Computed values

Calculations on MoCs2Br6 (space group #139) with time-dependent LDA yield an energy of the dominant peak in the electron energy-loss spectrum from time-dependent DFT of 20.0 eV.
Calculations on TiLi3SbO6 (space group #5) with HSE yield a calculated direct gap Eg^dir of 4.83 eV.
Calculations on PdMgAs (space group #216) with r²SCAN yield a median-to-maximum ratio of the plasma frequencies along the three principal axes of 1.
Calculations on HgBaO2 (space group #187) with HSE06, of the electrons alone, at long wavelengths yield a Δn of 0.310 and a real part of the refractive index of 1.833.